| Compound | Symmetry | Case | Method | Remark | Result |
|---|---|---|---|---|---|
| wurtzite GaN doped with 8.33% La on the cation sites | - | (0001) film at 0% biaxial strain, one quasi-random Ga44La4N48 cell | r2SCAN+rVV10 | the same calculation in HSE06 missed its lab check | calculated energy band gap (counting any defect levels) 1.88 eV |
| gas-phase dissociation Ti(MeCp)Cl3 → Ti(MeCp)Cl2 + Cl | - | - | PBE0-D3(BJ)//ωB97X-D3(BJ) | not checked against measurements | energy required to break the bond at T = 0 K 3.59 eV |
| amorphous In-Ga-Zn oxide (In:Ga:Zn = 3:2:1) | - | O atom (bonded to 2 Ga and 1 Zn; 2.79 Å from the defect) at interstitial H (charge +1; as a hydroxyl; nearest metals Ga at 2.4 Å, In at 2.6 Å, Zn at 2.6 Å, Ga at 2.8 Å and In at 3.1 Å) | LAK on r2SCAN geometries | such values missed their lab check; a learned potential made the glass | ¹⁷O QCC (C_Q) 4.00 MHz |
| non-crystalline In-Ga oxide of metal composition In:Ga = 1:1 | - | In atom (bonded to 6 O; 2.71 Å from the defect) at interstitial H (charge -1; as a hydroxyl; nearest metals Ga at 2.3 Å, In at 2.5 Å, In at 2.7 Å, In at 2.7 Å and In at 2.9 Å) | r2SCAN | not checked against measurements; a learned potential made the glass; metals trap two of the electrons, and in HSE06 such forms are almost never as stable as charge +1; without the cell's charged background, about 0.2 eV higher per unit of positive charge; with the core hole its sign may differ | In 1s binding energy shift in the initial-state approximation, relative to the In mean in the pristine film -0.38 eV; defect-induced initial-state shift in the In 1s binding energy of the same atom 0.05 eV |
| Mo(110), with half a layer of O in threefold hollows (2×1) versus amorphous SiO2 with 4.1 OH per nm² | - | initial uptake of Mo(CO)6 with no inhibitor, precursor at 10 Pa | transition-state theory on r2SCAN+rVV10 (no better than guessing on published processes) | this method missed its lab check on sticking probabilities; first steps on ideal surfaces, not a film's selectivity; one patch of a glass that a learned potential made; the limits are for a further step that takes 1 s or no time; the slab has a lower form; this approach missed its lab check on selectivity; uptake on O-covered Mo may be too high | lower limit of log10 of the uptake rate on O-covered Mo over that on SiO2 (150 °C) 4.4; lower limit of log10 of the uptake rate on O-covered Mo over that on SiO2 (250 °C) 0.7; lower limit of log10 of the uptake rate on O-covered Mo over that on SiO2 (350 °C) -1.8; upper limit of log10 of the uptake rate on O-covered Mo over that on SiO2 (150 °C) 9.9; upper limit of log10 of the uptake rate on O-covered Mo over that on SiO2 (250 °C) 8.8; upper limit of log10 of the uptake rate on O-covered Mo over that on SiO2 (350 °C) 8.1 |
| hcp Co | P63/mmc | W on Co's site | RPBE | - | local magnetic moment on the solute atom -0.6 μB; total magnetization change on defect formation -5.1 μB |
| amorphous In-Ga-Zn oxide (In:Ga:Zn = 1:1:4) | - | O atom (bonded to 1 In and 3 Zn; 2.78 Å from the defect) at an O vacancy holding two H (charge 0; as two H on metals; the missing O was bonded to 4 Zn; nearest metals Zn at 1.9 Å, Zn at 2.0 Å, Zn at 2.1 Å, Zn at 2.1 Å and Zn at 3.7 Å) | r2SCAN | such values missed their lab check; a learned potential made the glass; includes a lasting rearrangement of the glass | ¹⁷O QCC (C_Q) -2.50 MHz; asymmetry parameter of the nuclear quadrupole interaction 0.61 |
| Cu9Mg2La | P6_3/mmc, hexagonal | r2SCAN structure | LAK | - | ρ₀λ product along a (constant mean free path approximation) 22.1 ×10⁻¹⁶ Ω m²; ρ₀λ product along c (constant mean free path approximation) 11.3 ×10⁻¹⁶ Ω m²; resistivity times electron mean free path (same λ for all states, from the directional mean of the conductivity) 16.8 ×10⁻¹⁶ Ω m² |
| AlCl3* on Al/Ni-terminated NiAl(110) | - | - | detailed balance with unit sticking on r2SCAN+rVV10//rev-vdW-DF2 | the same calculation in rev-vdW-DF2 missed its lab check on binding energies | log10 of the desorption rate constant in s⁻¹ at 200 °C -2.4; log10 of the desorption rate constant in s⁻¹ at 300 °C 0.8; log10 of the desorption rate constant in s⁻¹ at 400 °C 3.0 |
| isolated neutral Mn–Sn diatomic system | - | lowest electronic state found, head-on collision, by centre-of-mass energy | scalar-relativistic MP2 | not checked against measurements | r_min(E = 1 eV) 2.092 angstrom; r_min(E = 3 eV) 1.936 angstrom; r_min(E = 10 eV) 1.683 angstrom; r_min(E = 30 eV) 1.412 angstrom |
| amorphous HfO2 with 6.7 OH per nm², carrying the product of O-H* + RuO4 → O-RuO3(OH)* | - | reaction RuO3(OH)* + H2 → (RuO3(OH)·H2)* (with its H-H bond parted), 1.19 nm² cell | r2SCAN+rVV10 | one patch of a glass that a learned potential made | length of the new H-O bond in the product (shorter of two) 0.97 Å; length of the new H-O bond in the product (longer of two) 0.99 Å |
| monoclinic HfO2(010) between W(110) electrodes | - | O atom (bonded to 3 W at 2.05 to 2.19 Å and 1 Hf at 2.06 Å; 1.3 Å outside the electrode's outer plane) in a stack | PBEsol ΔSCF on r2SCAN geometries | atoms' shifts narrowly missed their lab check; one small model of the interface; the oxide's binding energies are probably too high | O 1s core-level binding energy referenced to E_F and calibrated against one experimental peak 531.47 eV |
| Pca2₁ Hf0.5Zr0.5O2 with 6.25% Ga on cation sites, compensated by vacancies on 1.56% of O sites | - | (111) film at +1% biaxial strain, one quasi-random Hf15Zr15Ga2O63 cell, uniform polarization reversal through the tetragonal structure | r2SCAN+rVV10 | not checked against measurements; the tetragonal structure is distorted | energy barrier for polarization reversal 42.6 meV per formula unit; energy difference between the reversed and initial states at fixed dopant positions 35.4 meV per formula unit; spontaneous polarization P_s (half the switched charge along c) 42.5 μC/cm2; out-of-plane spontaneous polarization 24.5 μC/cm2 |
| GaAs | F-43m, cubic | Al substituting for Ga at the (110) antiphase boundary, after sliding sideways from the ideal structure, charge 0 | HSE06 on r2SCAN geometries (VASP) | not checked against measurements | segregation energy at the site closest to the fault plane (negative = bound) 0.247 eV; E_seg at the most stable site near the fault, negative for binding 0.003 eV |
| Ru(0001), with a quarter layer of O in hcp hollows (2×2) | - | surface O atom (bonded to Ru, and to 2 Si of the adsorbate; 1.0 Å above the adsorbate-free surface's top heavy atom) beside reacted trisilylamine (split into H4NSi3 (on O and Ru) and 5 × H (on Ru)), coverage 0.99 per nm² | RPBE ΔSCF on r2SCAN+rVV10 geometries | its lab check passed, but had no case like this; other products may be lower | O 1s core-level binding energy relative to E_F (calibrated against one experimental peak) 531.18 eV |
| O2 as a molecular interstitial in an amorphous oxide with cation composition In:Zn = 1:2 | - | at a site beside a void where it rests at charge 0 as a triplet O2 molecule, with O bonded to Zn at 2.17 Å, Zn at 2.43 Å, and O bonded to no metal, Fermi level at the conduction band minimum, against O2 gas | HSE06 (relaxed in HSE06) | a learned potential made the glass; not checked against measurements, and a related check on crystals missed; without dispersion; one site in one model | energy of formation for charge state 0 1.25 eV; energy of formation for charge state -1 0.29 eV; energy of formation for charge state -2 0.20 eV |
| gaseous RhS⁻ | - | triplet, anion of: rhodium monosulfide | ωB97M-V//ωB97X-D3(BJ) | the singlet is spin-contaminated, so the true gap is probably about twice this | singlet–triplet electronic energy gap (E_S − E_T) 0.28 eV |
| beta-Si3N4 | - | Re replacing Si (Re_Si), charge -1, atom: Si with 4 N at 1.66 to 1.76 Å, 3.0 Å from the defect | r2SCAN ΔSCF | such values missed their lab check; the frozen core may make Si's shifts 10 to 20% too large | E_B(Si 2p) − E_B(Si 2p, perfect crystal) -1.01 eV; Si 2p BE shift due to initial-state effects, relative to the perfect lattice -0.92 eV; final-state contribution to the Si 2p core-level shift relative to the perfect crystal -0.09 eV |
| the reaction Al(CH3)Cl2* → Al(CH3)Cl* + Cl* on Al-terminated γ-TiAl(110) | - | - | RPBE//rev-vdW-DF2 | this method puts whole depositions too far uphill | reaction energy at infinite separation of the adsorbed species 0.15 eV |
| a 5-layer stack of WS2 in AbA BcB CaC BcB CbC stacking | - | sites lettered from the bottom, anions in capitals | rev-vdW-DF2 with spin-orbit coupling | not checked against measurements | CBM at 0.53 of Γ→K vs. vacuum (top surface) -4.376 eV; fraction of the CBM state localized on layer 1 from the bottom 22 %; fraction of the CBM state localized on layer 2 from the bottom 30 %; fraction of the CBM state localized on layer 3 from the bottom 22 %; fraction of the CBM state localized on layer 4 from the bottom 21 %; fraction of the CBM state localized on layer 5 from the bottom 4 % |
| wurtzite ZnO with 4.17% Na and 4.17% Al on the cation sublattice | - | stress-free, one quasi-random Zn44Na2Al2O48 cell | HSE06 | the same calculation in r2SCAN+rVV10 missed its lab check | ε_∞,⊥ 3.61; high-frequency dielectric constant parallel to the c axis 3.66 |
| Mo(cyclo[CCHCHCHCH])Cp adsorbed on Si-terminated Mo5Si3(110) | - | - | rev-vdW-DF2 | this method missed its lab check | formation energy w.r.t. Mo(s) + CH4(g) + H2(g) 9.66 eV |
| gas-phase dissociation Rh(hfac)(cod) → Rh(cod) + hfac | - | cod: 1,5-cyclooctadiene, hfac: hexafluoroacetylacetonato | r2SCAN-D4//ωB97X-D3(BJ) | not checked against measurements | energy required to break the bond at T = 0 K 4.84 eV |
| In-Ga-Zn oxide (amorphous, 1:2:1 metal atomic ratio) | - | Zn atom (bonded to 4 O at 1.90 to 2.00 Å), defect-free, quenched sample 2 | LAK on r2SCAN geometries | such values missed their lab check; a learned potential made the glass | ⁶⁷Zn quadrupole coupling C_Q (eQV_zz/h) -19.7 MHz |
| amorphous In-Ga-Zn oxide (In:Ga:Zn = 2:1:1) | - | O atom (bonded to 2 In and 1 Ga; 2.81 Å from the defect) at an O vacancy holding two H (charge +2; as one H on metal and a hydroxyl; the missing O was bonded to 3 In and 1 Zn; nearest metals Zn at 1.8 Å, In at 2.1 Å, In at 2.4 Å, In at 2.4 Å and Ga at 3.8 Å) | r2SCAN | such values missed their lab check; a learned potential made the glass | ¹⁷O QCC (C_Q) 5.49 MHz; asymmetry parameter of the nuclear quadrupole interaction 0.32 |
| B-Ta2O5 | - | Fe in an interstitial position (Fe_i) | r2SCAN | a lower state may be missing | local magnetic moment on the Fe atom in charge state +3, within its PAW sphere 4.05 μB; local magnetic moment on the Fe atom in charge state +2, within its PAW sphere 3.60 μB; local magnetic moment on the Fe atom in charge state +1, within its PAW sphere 3.20 μB; local magnetic moment on the Fe atom in charge state 0, within its PAW sphere 2.90 μB |
| In-Ga-Zn oxide (amorphous, 3:1:2 metal atomic ratio) | - | Zn atom (bonded to 4 O; 3.62 Å from the defect) at an O vacancy (charge +2; the missing O was bonded to 3 In and 1 Zn; nearest metals In at 2.4 Å, In at 2.5 Å, In at 2.6 Å, Zn at 2.8 Å and In at 3.5 Å) | LAK on r2SCAN geometries | such values missed their lab check; a learned potential made the glass; the sign means little, as η is near 1 | ⁶⁷Zn quadrupole coupling C_Q (eQV_zz/h) -15.8 MHz |
| thermal ALD of Ir on Ir(111) from IrCl3, then (CH3)3CNH2 | - | doses: 10 Pa for 2 s then 100 Pa for 10 s, with 5 s purges | a mean-field microkinetic model on r2SCAN+rVV10//rev-vdW-DF2 (worse than guessing on published processes) | this model missed its lab check; no growth of Ir; that may be false, as this functional puts deposition too far uphill | net growth per cycle of iridium at a deposition temperature of 100 °C 0.00 atoms/nm²; net growth per cycle of iridium at a deposition temperature of 200 °C 0.0083 atoms/nm² |
| electron-impact fragmentation of WCl2Br gas into the cation WCl2⁺ and the atomic anion Br⁻ | - | - | CCSD(T)//ωB97X-D3(BJ) | not checked against measurements | thermochemical reaction threshold ΔE(0 K) 8.47 eV |
| Hf-substituted perovskite BaTiO3 (3 Hf on Ti sites per 8 formula units) | - | one quasi-random cell, stress-free, space group Cm, pseudocubic axes a ≤ b ≤ c, single domain at 0 K and fixed strain | PBEsol | the same calculation in r2SCAN+rVV10 missed its lab check; the cell is polar, so this may be a frozen ferroelectric's response | smallest principal static dielectric constant ε_s,min 39.7; intermediate principal static dielectric constant 49.1; static dielectric constant ε_s (largest principal component) 51.4 |
| pristine NiSi(010) in the Pnma setting with b as the smallest lattice parameter | - | N atom (bonded to 2 C and Si; one of 2 alike) of intact adsorbed SiH(NMe2)3, coverage 0.89 per nm² | r2SCAN on r2SCAN+rVV10 geometries | the thin slab distorts; the surface is metastable, as it has a lower form; at best metastable, as a reacted form is lower; the hole is probably overscreened in this small cell | q_Bader(N) with the core hole (hole charge included) -1.32 e; number of electrons gained by the adsorbate on core-hole formation from Bader analysis, which overestimates the charge transfer 0.50 |
| gas-phase dissociative electron attachment e⁻ + HNEt2 → NHEt + C2H5⁻ | - | parent molecule: diethylamine | r2SCAN-D4//ωB97X-D3(BJ) | not checked against measurements | thermochemical reaction threshold ΔE(0 K) 3.50 eV |